Simulation summary

When atomic F adsorbed on α-cristobalite SiO2(101) with 4.9 F per nm² (surface coverage 0.61 /nm²) is calculated with r2SCAN+rVV10 (remark: a bond of the surface opens), the deformation energy of the surface is 6.42 eV, the interaction energy of the deformed adsorbate and surface is -7.44 eV, the nonlocal dispersion term of the adsorption energy is -0.05 eV, the zero-point energy change on adsorption is 0.07 eV and the highest harmonic wavenumber of the adsorbate is 946 cm-1.